monoclinic hafnium(IV) oxide, In–In complex (InHf–InHf), ground-state configuration in each charge state | DFT-HSE06 (remark: the pair may not be bound; not checked against measurements) | lowest principal value of the elastic dipole (positive if it expands the crystal) (charge -2, Fermi level at the valence band top): 6.1 eV | middle principal value of the elastic dipole (positive if it expands the crystal) (charge -2, Fermi level at the valence band top): 6.9 eV | highest principal value of the elastic dipole (positive if it expands the crystal) (charge -2, Fermi level at the valence band top): 16.1 eV
4H-carborundum, vanadium replacing Si neighboring B replacing Si, ground-state configuration in each charge state | DFT-HSE06 (remark: the pair may not be bound; not checked against measurements) | lowest principal value of the elastic dipole (positive if it expands the crystal) (charge -2, Fermi level at the valence band top): -1.5 eV | middle principal value of the elastic dipole (positive if it expands the crystal) (charge -2, Fermi level at the valence band top): -1.3 eV | highest principal value of the elastic dipole (positive if it expands the crystal) (charge -2, Fermi level at the valence band top): 2.8 eV
α-aluminum(III) oxide, N–Hf complex (NO–HfAl), ground-state configuration in each charge state | DFT-HSE06 (remark: the supercell may bias an open shell's anisotropy; not checked against measurements) | lowest principal value of the elastic dipole (positive if it expands the crystal) (charge -1, Fermi level at the valence band top): 13.3 eV | middle principal value of the elastic dipole (positive if it expands the crystal) (charge -1, Fermi level at the valence band top): 26.2 eV | highest principal value of the elastic dipole (positive if it expands the crystal) (charge -1, Fermi level at the valence band top): 31.5 eV
cubic scandium sesquioxide (Ia-3), Ga in an interstitial position (Ga<sub>i</sub>), in the energetically most favorable arrangement on its migration route | DFT-r2SCAN (remark: not checked against measurements) | lowest principal value of the elastic dipole (positive if it expands the crystal) (charge +3, Fermi level at the valence band top): 8.9 eV | middle principal value of the elastic dipole (positive if it expands the crystal) (charge +3, Fermi level at the valence band top): 8.9 eV | highest principal value of the elastic dipole (positive if it expands the crystal) (charge +3, Fermi level at the valence band top): 11.9 eV
wurtzite gallium mononitride (P6<sub>3</sub>mc), vacancy–Be complex (VGa–BeGa), ground-state configuration in each charge state | DD-r2SCAN (remark: the pair may not be bound; not checked against measurements) | lowest principal value of the elastic dipole (positive if it expands the crystal) (charge -3, Fermi level at the valence band top): -6.0 eV | middle principal value of the elastic dipole (positive if it expands the crystal) (charge -3, Fermi level at the valence band top): -3.8 eV | highest principal value of the elastic dipole (positive if it expands the crystal) (charge -3, Fermi level at the valence band top): 1.9 eV
ordered Hf<sub>0.5</sub>Zr<sub>0.5</sub>O<sub>2</sub> (Pc), Ta–Sr complex (TaHf–SrHf), ordered alloy, lowest-energy configuration for each charge state | DD-r2SCAN (remark: not checked against measurements) | lowest principal value of the elastic dipole (positive if it expands the crystal) (charge -1, Fermi level at the valence band top): 11.3 eV | middle principal value of the elastic dipole (positive if it expands the crystal) (charge -1, Fermi level at the valence band top): 14.0 eV | highest principal value of the elastic dipole (positive if it expands the crystal) (charge -1, Fermi level at the valence band top): 20.2 eV
wurtzite aluminium nitride, Zn–S complex (ZnAl–SN), ground-state configuration in each charge state | DFT-HSE06 (remark: not checked against measurements) | lowest principal value of the elastic dipole (positive if it expands the crystal) (charge +1, Fermi level at the valence band top): 17.4 eV | middle principal value of the elastic dipole (positive if it expands the crystal) (charge +1, Fermi level at the valence band top): 19.9 eV | highest principal value of the elastic dipole (positive if it expands the crystal) (charge +1, Fermi level at the valence band top): 22.9 eV
B4 zinc monoxide, Re replacing Zn (ReZn), ground-state configuration in each charge state | DFT-r2SCAN (remark: not checked against measurements) | lowest principal value of the elastic dipole (positive if it expands the crystal) (charge +3, Fermi level at the valence band top): 13.1 eV | middle principal value of the elastic dipole (positive if it expands the crystal) (charge +3, Fermi level at the valence band top): 19.6 eV | highest principal value of the elastic dipole (positive if it expands the crystal) (charge +3, Fermi level at the valence band top): 19.6 eV
α-quartz silicon(IV) oxide, Li–C complex (Li<sub>i</sub>–C<sub>Si</sub>), ground-state configuration in each charge state | DFT-HSE06 (remark: the supercell may bias an open shell's anisotropy; not checked against measurements) | lowest principal value of the elastic dipole (positive if it expands the crystal) (charge 0): -6.2 eV | middle principal value of the elastic dipole (positive if it expands the crystal) (charge 0): -4.3 eV | highest principal value of the elastic dipole (positive if it expands the crystal) (charge 0): 10.4 eV
zinc-blende GaAs (F-43m), C on As's site next to Se on As's site, in its lowest form at each charge | DFT-HSE06 | lowest principal value of the elastic dipole (positive if it expands the crystal) (charge 0): -11.8 eV | middle principal value of the elastic dipole (positive if it expands the crystal) (charge 0): -11.7 eV | highest principal value of the elastic dipole (positive if it expands the crystal) (charge 0): -10.2 eV
monoclinic ZrO2 (P21/c), Cl on O's site next to Sr on Zr's site, in its lowest form at each charge | DFT-HSE06 (remark: the supercell may bias an open shell's anisotropy; unreliable, as a carrier is only weakly bound; not checked against measurements) | lowest principal value of the elastic dipole (positive if it expands the crystal) (charge -2, Fermi level at the valence band top): 11.7 eV | middle principal value of the elastic dipole (positive if it expands the crystal) (charge -2, Fermi level at the valence band top): 28.9 eV | highest principal value of the elastic dipole (positive if it expands the crystal) (charge -2, Fermi level at the valence band top): 38.2 eV